First-principles data

1. BaMnSO [P2_1/m], on the lattice of BaCoSO: HSEsol calculated VBM–CBM gap 2.95 eV